rutile SnO$_2$, $\mathrm{Sc_{Sn}}$ defect, charge state -1 by GGA-PBEsol → Sc self-force constant along the softest principal axis 11.2 eV/Å², middle eigenvalue of the on-site force-constant matrix of Sc 14.5 eV/Å², on-site IFC of Sc (stiffest axis) 19.2 eV/Å²
wurtzite ZnO, $\mathrm{Sc_{Zn}}$ defect, charge state +1 by HSE → Sc self-force constant along the softest principal axis 18.3 eV/Å², middle eigenvalue of the on-site force-constant matrix of Sc 21.7 eV/Å², on-site IFC of Sc (stiffest axis) 21.7 eV/Å²